Simulation summary

When an atomically thin sheet of TaScS4 (space group P2/m) (1 layer) is calculated with LDA, the electron affinity χ is 6.14 eV. When BaCuSn (space group C2/m) is calculated with PBEsol (remark: without LO-TO splitting), the maximum zone-center phonon frequency (no LO-TO splitting) is 222 cm^-1. We ran r2SCAN on ordered Zr6IrTe1.5Se0.5 (space group P-6) and found that its formation enthalpy is -0.82 eV per atom. When ZnNi2Y (001) (space group Pmma) (13.0 Å film) is calculated with SG4, the work function φ is 3.40 eV. We ran TM on the (101) surface of ZnSe (space group P42/mnm) (10.4 Å film) and found that its electron affinity χ is 3.67 eV. Experimentally, ZnSe (cubic, F-43m) has an electron affinity of 4.09 eV. When a copper atom occupying a nickel lattice site in Ni4CoHf (space group F-43m) (1 in 16) is calculated with r2SCAN, the near-Fermi-level density of states (DOS, window half-width ≈ 0.4 eV) is 0.749 states/eV per atom, the spin polarization around the Fermi energy is -36.83 %, the total spin moment per cell is 9.638 Bohr magnetons and the largest single-site spin moment (m_max) is 1.826 Bohr magnetons. We ran HSE03 on NaSi3Ge3 (space group Cmc21) and found that its near-Fermi-level density of states (DOS, window half-width ≈ 0.4 eV) is 0.221 states/eV per atom. When an aluminum atom occupying a silicon lattice site in Sc3SiC (space group Pm-3m) (1 in 7) is calculated with r2SCAN+SOC (remark: doubtful: it includes the strain energy of another functional's geometry), the ΔE_sub is 0.25 eV. We ran PBEsol on GaMnTiC (10-10) (space group P63mc) (12.8 Å film) and found that its nearest-neighbor distance averaged over all atoms is 2.104 Å, its geometric slab thickness excluding atomic radii is 11.97 Å and its smallest interatomic separation is 1.891 Å. When Te substituting for P in La8P3NS3 (space group R-3m) (1 in 6) is calculated with r2SCAN, the near-Fermi-level density of states (DOS, window half-width ≈ 0.4 eV) is 0.609 states/eV per atom. We ran HISS on the (001) facet of lisiguangite (BiPtCuS3) (18.7 Å film) and found that its electron affinity χ is 4.02 eV. When ZnPd2Fe (110) (space group P4/mmm) (3.9 Å film) is calculated with WC (remark: doubtful: it includes the strain energy of another functional's geometry), the E_surf is 2.01 J/m2. When ordered Cd0.25Zn0.75Te (11-20) (space group R3m) (6.5 Å film) is calculated with PBEsol+D3 (remark: doubtful: it includes the strain energy of another functional's geometry), the E_surf is 0.49 J/m2. We ran PET-OMat-S (machine-learned potential) on the (010) surface of Y2CrMoCSi2 (space group Cm) (3.7 Å film) and found that its E_surf is 1.82 J/m2. When TlBeBr3 (001) (space group C2/m) (5.4 Å film) is calculated with GW (G0W0@r2SCAN), the computed band gap E_g is 6.75 eV. We ran HSE03 on NbTaGe (001) (space group Pnma) (8.4 Å film) and found that its computed band gap E_g is 0.00 eV. We ran WC on ScVO3 (space group Pnma) and found that its computed band gap E_g is 0.00 eV. When an arsenic atom occupying an aluminum lattice site in Al3Fe2Si (space group Fd-3m) (1 in 12) is calculated with r2SCAN+rVV10, the ΔE_sub is 1.26 eV. When a bismuth atom occupying a tellurium lattice site in ordered Ga0.5Al0.5Te0.5S0.5 (space group P3m1) (1 in 9) is calculated with MACE-MPA-0 (machine-learned potential) (remark: doubtful: it includes the strain energy of another functional's geometry), the ΔE_sub is 1.00 eV. We ran r2SCAN on Co4Ir2V3Ta (space group Amm2) and found that its volume is 12.5 Å3/atom. We ran TM on NiCu5V2 (space group P-4m2) (remark: doubtful: it includes the strain energy of another functional's geometry) and found that its VNi3–VCu3 mixing energy (I4/mmm endmembers as reference) is 16.15 meV atom⁻¹. We ran HSE06 on BiScS3 (space group P21/m) and found that its computed band gap E_g is 1.91 eV. We ran r2SCAN on a gold atom occupying an aluminum lattice site in Cr3Si-type AlNb3 (1 in 8) and found that its ΔE_sub is 0.04 eV. When a neutral Yb vacancy in LiYbCu2P2 (space group P-3m1) (24-atom cell) is calculated with r2SCAN, the average outward displacement of the defect's nearest neighbors is -0.040 Å and the maximum host-atom displacement is 0.307 Å. When a neutral strontium vacancy in CuSrF4 (space group I4/mcm) (24-atom cell) is calculated with MN15, the total spin moment per cell is 2 Bohr magnetons. When CsCNSe (010) (space group Pnma) (6.3 Å film) is calculated with HSE12, the electron affinity χ is 1.11 eV. We ran HSE06 on Cd substituting for In (site 5 of 8) in In8PAs3Sb4 (space group Pmm2) (6.25% Cd) and found that its computed width of the largest electronic gap close to E_F is 0.294 eV and its computed HOMO-LUMO gap is 0.000 eV. When NaCsPo (100) (space group P4/nmm) (8.0 Å film) is calculated with HSEsol, the electron affinity χ is 2.31 eV. We ran r2SCAN on Al substituting for Zn in Ti4ZnN3 (space group P63/mmc) (12.5% Al) and found that its near-Fermi-level density of states (DOS, window half-width ≈ 0.4 eV) is 0.431 states/eV per atom. When NiRhLaSi2 (space group P4/nmm) is calculated with MACE-MPA-0 (machine-learned potential), the incompressibility is 108 GPa. We ran BLYP on a (11-20)-oriented slab of IrLaAs2 (about 10 Å thick (on the ordered crystal's own axes)) and found that its computed band gap E_g is 0.00 eV. When Au2RhSc (100) (space group I4/mmm) (7.8 Å film) is calculated with HSE06, the work function φ is 4.21 eV.